Compound & Space group & Functional & Calculated lowest direct energy gap at the G0W0 level including spin–orbit interaction [eV] & Calculated offset of the smallest direct gap above the band gap in G0W0 with SOC [eV] \\
\hline
Al$_{3}$F$_{12}$H$_{6}$LiO$_{2}$ & R$\bar{3}$m, #166 & G₀W₀@r²SCAN & 12.98 & 0.18 \\